crystal, space group, functional, remark, result
PbGe7 (lead germanide), "P-4m2, no. 115", HSE06, -, "elastic constant C33 107.3 GPa; elastic constant C44 53.60 GPa; Poisson's ratio (Voigt–Reuss–Hill average) 0.211; longitudinal sound velocity vl (polycrystalline) 4.520 km/s; speed of sound (shear waves, polycrystal) 2.735 km/s; θD from elastic constants 308.0 K"
Mg4Sb2O, "I4/mmm, no. 139", PBEsol, -, "elastic constant C33 117.9 GPa; elastic constant C44 24.73 GPa; Poisson's ratio (Voigt–Reuss–Hill average) 0.290; longitudinal sound velocity vl (polycrystalline) 4.989 km/s; speed of sound (shear waves, polycrystal) 2.714 km/s; θD from elastic constants 337.1 K"
MgHfAu2Si2 (magnesium hafnium gold silicide), "P-6m2, no. 187", PBEsol, -, "elastic constant C33 168.8 GPa; elastic constant C44 69.91 GPa; Poisson's ratio (Voigt–Reuss–Hill average) 0.270; longitudinal sound velocity vl (polycrystalline) 4.559 km/s; speed of sound (shear waves, polycrystal) 2.558 km/s; θD from elastic constants 329.3 K"
Ti3Pt2Si (titanium platinum silicide), "P4/mmm, no. 123", optB88-vdW, -, "elastic constant C33 298.2 GPa; elastic constant C44 77.94 GPa; Poisson's ratio (Voigt–Reuss–Hill average) 0.332; longitudinal sound velocity vl (polycrystalline) 5.080 km/s; speed of sound (shear waves, polycrystal) 2.548 km/s; θD from elastic constants 343.4 K"
Ag-La-Cu compound AgLaCu, "P4/nmm, no. 129", HSE06, -, "elastic constant C33 85.11 GPa; elastic constant C44 25.15 GPa; Poisson's ratio (Voigt–Reuss–Hill average) 0.334; longitudinal sound velocity vl (polycrystalline) 3.291 km/s; speed of sound (shear waves, polycrystal) 1.644 km/s; θD from elastic constants 192.2 K"
KAgSiF6, "P312, no. 149", PBEsol, -, "elastic constant C33 22.69 GPa; elastic constant C44 9.23 GPa; Poisson's ratio (Voigt–Reuss–Hill average) 0.344; longitudinal sound velocity vl (polycrystalline) 3.380 km/s; speed of sound (shear waves, polycrystal) 1.649 km/s; θD from elastic constants 218.5 K"
AgGa2PSe2, I-4m2, PBEsol, -, "elastic constant C33 101.1 GPa; elastic constant C44 28.72 GPa; Poisson's ratio (Voigt–Reuss–Hill average) 0.332; longitudinal sound velocity vl (polycrystalline) 4.365 km/s; speed of sound (shear waves, polycrystal) 2.189 km/s; θD from elastic constants 257.6 K"
Ir-Cu compound IrCu5, "R32, no. 155", PBEsol, -, elastic constant C33 328.4 GPa; elastic constant C44 48.35 GPa; direction-averaged Drude plasma frequency 4.066 eV; in-plane Drude plasma frequency 4.280 eV; Drude plasma frequency for light polarized along c 3.602 eV; direction-averaged ρλ 13.26 10⁻¹⁶ Ω m²
ZrPd, P4/nmm, PBEsol, -, elastic constant C33 213.7 GPa; elastic constant C44 65.66 GPa; Poisson's ratio (Voigt–Reuss–Hill average) 0.338
Ni-Cu-Al compound Ni2CuAl2, "P3m1, no. 156", PBEsol, -, elastic constant C33 302.4 GPa; elastic constant C44 39.76 GPa; direction-averaged Drude plasma frequency 6.149 eV; in-plane Drude plasma frequency 6.750 eV; Drude plasma frequency for light polarized along c 4.726 eV; direction-averaged ρλ 8.159 10⁻¹⁶ Ω m²
Cs2NaAuO, P4/mmm, PBEsol, -, "elastic constant C33 50.49 GPa; elastic constant C44 9.26 GPa; Poisson's ratio (Voigt–Reuss–Hill average) 0.265; longitudinal sound velocity vl (polycrystalline) 2.538 km/s; speed of sound (shear waves, polycrystal) 1.436 km/s; θD from elastic constants 151.3 K"
RbCdLaF6, P312, PBEsol, -, "elastic constant C33 17.69 GPa; elastic constant C44 9.79 GPa; Poisson's ratio (Voigt–Reuss–Hill average) 0.325; longitudinal sound velocity vl (polycrystalline) 2.943 km/s; speed of sound (shear waves, polycrystal) 1.499 km/s; θD from elastic constants 181.0 K"
TiHf2B6 (titanium hafnium boride), "P6/mmm, no. 191", PBEsol, -, "elastic constant C33 469.3 GPa; elastic constant C44 272.6 GPa; Poisson's ratio (Voigt–Reuss–Hill average) 0.132; longitudinal sound velocity vl (polycrystalline) 8.082 km/s; speed of sound (shear waves, polycrystal) 5.262 km/s; θD from elastic constants 816.1 K"
Hf-Pt-Pd compound Hf4PtPd, "P4/mmm, no. 123", PBEsol, -, elastic constant C33 183.8 GPa; elastic constant C44 86.38 GPa; direction-averaged Drude plasma frequency 4.851 eV; in-plane Drude plasma frequency 5.042 eV; Drude plasma frequency for light polarized along c 4.446 eV; direction-averaged ρλ 12.48 10⁻¹⁶ Ω m²
Li2LuAlO4, I-42m, PBEsol, -, "elastic constant C33 77.49 GPa; elastic constant C44 55.25 GPa; Poisson's ratio (Voigt–Reuss–Hill average) 0.349; longitudinal sound velocity vl (polycrystalline) 5.107 km/s; speed of sound (shear waves, polycrystal) 2.458 km/s; θD from elastic constants 381.6 K"
SrMgGa3, I-4m2, PBEsol, -, "elastic constant C33 103.9 GPa; elastic constant C44 45.76 GPa; Poisson's ratio (Voigt–Reuss–Hill average) 0.200; longitudinal sound velocity vl (polycrystalline) 4.515 km/s; speed of sound (shear waves, polycrystal) 2.765 km/s; θD from elastic constants 326.5 K"
Mg-In-Sn compound Mg9InSn2, "P4/mmm, no. 123", PBEsol, -, "elastic constant C33 77.06 GPa; elastic constant C44 17.81 GPa; Poisson's ratio (Voigt–Reuss–Hill average) 0.305; longitudinal sound velocity vl (polycrystalline) 4.477 km/s; speed of sound (shear waves, polycrystal) 2.371 km/s; θD from elastic constants 281.7 K"
Zr2Pt2Se7Te, "P3m1, no. 156", rVV10, -, elastic constant C33 40.58 GPa; elastic constant C44 15.39 GPa; Poisson's ratio (Voigt–Reuss–Hill average) 0.261
Nb3GaC2 (niobium gallium carbide), "P63/mmc, no. 194", PBEsol, -, "elastic constant C33 355.8 GPa; elastic constant C44 156.4 GPa; Poisson's ratio (Voigt–Reuss–Hill average) 0.234; longitudinal sound velocity vl (polycrystalline) 7.234 km/s; speed of sound (shear waves, polycrystal) 4.264 km/s; θD from elastic constants 597.1 K"
BaBe2N2 (barium beryllium nitride), "I4/mcm, no. 140", PBEsol, -, "elastic constant C33 140.1 GPa; elastic constant C44 39.53 GPa; Poisson's ratio (Voigt–Reuss–Hill average) 0.252; longitudinal sound velocity vl (polycrystalline) 6.379 km/s; speed of sound (shear waves, polycrystal) 3.673 km/s; θD from elastic constants 514.3 K"
Zr-Mg compound Zr3Mg2, "R-3m, no. 166", PBEsol, -, "elastic constant C33 145.3 GPa; elastic constant C44 36.72 GPa; Poisson's ratio (Voigt–Reuss–Hill average) 0.370; longitudinal sound velocity vl (polycrystalline) 4.660 km/s; speed of sound (shear waves, polycrystal) 2.115 km/s; θD from elastic constants 255.0 K"
AlFeB2O6, "R-3, no. 148", HISS, not the ground state, "elastic constant C33 315.8 GPa; elastic constant C44 108.5 GPa; largest atomic spin magnetic moment 4.310 μ_B; Poisson's ratio (Voigt–Reuss–Hill average) 0.254; longitudinal sound velocity vl (polycrystalline) 10.04 km/s; speed of sound (shear waves, polycrystal) 5.765 km/s"
Ag-Ru compound AgRu7, "P4/mmm, no. 123", PBEsol, -, "elastic constant C33 404.1 GPa; elastic constant C44 166.9 GPa; Poisson's ratio (Voigt–Reuss–Hill average) 0.267; longitudinal sound velocity vl (polycrystalline) 6.303 km/s; speed of sound (shear waves, polycrystal) 3.556 km/s; θD from elastic constants 490.9 K"
Ca4BiS2Br, "I4/mmm, no. 139", PBEsol, -, "elastic constant C33 92.87 GPa; elastic constant C44 21.25 GPa; highest Γ-point phonon frequency of the simulation cell 245.5 1/cm; Poisson's ratio (Voigt–Reuss–Hill average) 0.234; longitudinal sound velocity vl (polycrystalline) 4.524 km/s; speed of sound (shear waves, polycrystal) 2.667 km/s"